First-principles data

Formula, Case, Theory, Remark, Result
gaseous Sb(SiMe3)3, name: tris(trimethylsilyl)antimony, ωB97M-V//ωB97X-D3(BJ), -, change in cation energy upon geometry optimization from the neutral structure -0.78 eV
orthorhombic Hf0.5Zr0.5O2 between TiN(111) electrodes, Ti atom (bonded to 4 N at 2.07 to 2.13 Å and 1 O at 2.19 Å; bonded to the added N; in the electrode's outer plane that the polarization points away from) at N on O's site (1.4 Å outside the electrode's outer plane that the polarization points away from) in a stack, r²SCAN ΔSCF, atoms' shifts narrowly missed their lab check; one small model of the interface; the stack's own moments are left out, Ti 2p chemical shift relative to the same atom in the absence of the defect 0.00 eV
isolated neutral F–Ti diatomic system, "b = 0 trajectory on the lowest electronic state found, as a function of relative translational energy", scalar-relativistic CCSD(T), not checked against measurements, apsis of the collision at 1 eV 1.303 Å; apsis of the collision at 3 eV 1.260 Å; apsis of the collision at 10 eV 1.154 Å; apsis of the collision at 30 eV 0.986 Å; apsis of the collision at 100 eV 0.756 Å; apsis of the collision at 300 eV 0.570 Å
bare Ru(0001), "reaction HfCp(NMe2)3 → C11H22HfN3* + H* (by C-H scission; HfCp(NMe2)3 = (cyclopentadienyl)tris(dimethylamido)hafnium) at a full inhibitor layer of HCOOH (bound by HCOOH → CHO2* + ½ H2; 7.6 per nm²), less one molecule per cell,, 1.57 nm² cell", r²SCAN+rVV10, "not checked against measurements; a product has no bond to the surface, and might desorb; the inhibitors move aside, over an unknown barrier", "ΔE, separated reactants → adsorbed products -0.22 eV"
"SiMe3(OEt) adsorbed on Si(100)-(2×1), with one Cl on each dimer atom", "molecular adsorbate, areal density 0.85 nm⁻²", rev-vdW-DF2//r²SCAN+rVV10, not checked against measurements, "energy of adsorption, negative when adsorption is favorable -0.38 eV"
3C-SiC, "Ga incorporated on the Si sublattice (Ga(Si)), N_defect = 1e20 cm^-3, charge state -1, free-carrier scattering omitted", PBEsol (partly with r²SCAN force constants) + T-matrix and Boltzmann transport, the same calculation in r2SCAN missed its lab check on dopants that give free carriers, "avg. phonon-defect scattering rate (ΔM only, f = 2 THz) 0.19 ns⁻¹; avg. phonon-defect scattering rate (ΔM only, f = 3 THz) 1.2 ns⁻¹; avg. phonon-defect scattering rate (ΔM only, f = 4 THz) 5.9 ns⁻¹; avg. phonon-defect scattering rate (ΔM only, f = 6 THz) 110 ns⁻¹; avg. phonon-defect scattering rate (ΔM only, f = 8 THz) 95 ns⁻¹; avg. phonon-defect scattering rate (ΔM only, f = 12 THz) 48 ns⁻¹"
Ta on Mo's site beside O on S's site in free-standing monolayer 2H-MoS2, -, r²SCAN+rVV10 + spin-orbit coupling, such values missed their lab check, (0/1+) level relative to the valence band maximum -0.25 eV; (0/1+) level's depth below the conduction band minimum 1.98 eV; (+1/0) transition level referenced to vacuum -6.38 eV; (1−/0) level relative to the valence band maximum 0.62 eV; (1−/0) level's depth below the conduction band minimum 1.11 eV; (0/-1) transition level referenced to vacuum -5.51 eV
a-InGaZnO4 with an OH site density of 6.9 sites/nm², "reaction HfCl4 → HfCl3* + Cl* at a full inhibitor layer of aniline (bound by aniline + OH* → C6H6N* + H2O; 4.3 per nm²), less one molecule per cell,, supercell area 1.16 nm², p_gas = 10 Pa", transition-state theory on rev-vdW-DF2//r²SCAN+rVV10, "not checked against measurements; from a constrained structure, not a true saddle; one patch of a glass that a learned potential made; the slab has a lower form; with estimated vibrations", "lg(k/s⁻¹) for the reaction starting from the adsorbed state, 250 °C 4.6"
"amorphous SiO2 (OH/Si = 1/6, modeled as Si36O75H6)", "reaction Si-O + HF → Si-F + H-O of one molecule with one Si-O bond, search over bonds of this kind, lowest result", r²SCAN on r²SCAN+rVV10 geometries, the same calculation in r2SCAN+rVV10 missed its lab check on reaction energies; the glass is a bond-switching model, "energy of reaction from the separated gas molecule and glass, negative when energetically favored -0.68 eV"
appearance of Br⁺ from gaseous MnBr3 under electron impact (co-products: MnBr2 + 2 e⁻), -, r²SCAN-D4//ωB97X-D3(BJ), not checked against measurements, "E_th (thermochemical, 0 K) 13.55 eV"
solid Sc(iPr-guan)3, "molecular crystal, space group P-1, 2 formula units per primitive cell", rev-vdW-DF2, "this method missed its lab check on differences between like compounds; probably too high, as the crystal has no thermal expansion or disorder", S_gas − S_solid at 298 K and 1 bar 244 J/(mol K)
a-SiO2 with an OH site density of 4.1 sites/nm², "reaction O-H* + BuCN → O-(BuCN·H)* (BuCN = pentanenitrile), supercell area 1.45 nm², p_gas = 10 Pa", transition-state theory on r²SCAN+rVV10, this method missed its lab check on sticking probabilities; a lower path may exist; one patch of a glass that a learned potential made; the slab has a lower form, "activation energy of the reaction from the adsorbed state, from the local Arrhenius slope at 250 °C 1.63 eV; log10 of the prefactor of the reaction from the adsorbed state in s⁻¹ at 250 °C 12.8; lg(k/s⁻¹) for the reaction starting from the adsorbed state, 250 °C -3.0; log10(k_rev/s⁻¹) at 250 °C 5.0; log10 of the gross forward rate per site in s⁻¹ at 250 °C, not corrected for the reverse reaction -5.8"